Crystal & Symmetry & System & Method & Remark & Result \\
\hline
rutile TiO2 & No. 136 & gold-for-titanium substitution (Au_Ti) & r2SCAN with HSE06 band edges & spin-orbit coupling matters here, and is left out; less sure for a partly filled d or f shell; the host's gap is unsure & (+/−) defect level above the top of the valence band 1.66 eV; (+/−) defect level below the bottom of the conduction band 1.72 eV \\
wurtzite AlN & - & calcium-for-aluminum substitution (Ca_Al), lowest formation energy configuration for each q & r2SCAN & not checked against measurements & (0/−) defect level above the top of the valence band 0.60 eV; pressure coefficient of the energy separation from the VBM up to the (0/-1) level 3 meV/GPa; pressure coefficient of E_C − ε(0/-1) 39 meV/GPa \\
bixbyite In2O3 & - & fluorine interstitial (F_i), lowest formation energy configuration for each q & HSEsol & not checked against measurements & (0/−) defect level above the top of the valence band 0.88 eV; pressure coefficient of the energy separation from the VBM up to the (0/-1) level -9 meV/GPa; pressure coefficient of E_C − ε(0/-1) 44 meV/GPa \\
interstitial Ga in p-OSG (SiCOH), CH3/Si = 2/3 & - & energetically preferred site of each cell, arithmetic mean over cells & PBEsol on r2SCAN geometries & not checked against measurements; the glass is a bond-switching model; inside a band & (2+/+) defect level above the top of the valence band -0.74 eV \\
4H-SiC & - & iron interstitial (Fe_i), total spin moment of 0 μB in the +2 charge state and 1 μB in the +1 charge state, with a metastable structure in the +1 charge state & DD-r2SCAN & a lower electronic state was found & (2+/+) defect level above the top of the valence band 1.31 eV; (2+/+) defect level below the bottom of the conduction band 2.19 eV \\
ScAl7N8 & No. 8 & yttrium-for-scandium substitution (Y_Sc), atomically ordered alloy & HSE06 & the host's gap may be too narrow & (+/0) defect level above the top of the valence band 0.50 eV; (+/0) defect level below the bottom of the conduction band 4.88 eV \\
substitutional Bi on the S site in freestanding 1T-HfS2 monolayer & - & - & HSE06 & such values missed their lab check & (2+/+) defect level above the top of the valence band 0.77 eV; (2+/+) defect level below the bottom of the conduction band 1.41 eV; CTL (+2/+1) w.r.t. vacuum -6.29 eV; (+/0) defect level above the top of the valence band 1.39 eV; (+/0) defect level below the bottom of the conduction band 0.79 eV; CTL (+1/0) w.r.t. vacuum -5.67 eV \\
cubic ZnSe & - & arsenic interstitial (As_i) & DD-RSH-CAM & a lower state may be missing; a charge may not be stable; this method missed its lab check & (+/0) defect level above the top of the valence band 1.89 eV; (+/0) defect level below the bottom of the conduction band 1.19 eV; (0/−) defect level above the top of the valence band 1.96 eV; (0/−) defect level below the bottom of the conduction band 1.12 eV \\